Computed values

Task: estimate the HSE12s result for the (100) surface of CuGa2AsTe2 in I-4m2 (4.2 Å film).
Answer: conduction band minimum below the vacuum level 3.64 eV